Calculated properties

At the r2SCAN+rVV10 level, the reaction B-N + NH3 → B-NH2 + H-N of one molecule with one B-N bond in amorphous SiBCN (hydrogen content 8 at.%, cell composition Si28B24N54C8H10) (at one 1.45 Å bond picked as typical, with the attacked B bonded to 2 N and 1 C, and the leaving N to 1 B and 2 Si at angles of 104° and 116° to the bond, in the product) (remark: the glass is a bond-switching model; other bonds change too; the attacked bond doesn't fully break) shows a distance of the departing nitrogen atom from the attacked boron atom of 1.61 Å, a B(attacked)–N(molecule) distance of 1.61 Å, a N(molecule)–H(transferred) distance of 3.33 Å and a d(N_leaving–H_transferred) of 1.03 Å.